DFT results

* 4H-SiC (P63mc), started as P63mc: LDA (remark: doubtful: it includes the strain energy of another functional's geometry) total energy with respect to the P3m1 structure -1.10 meV/atom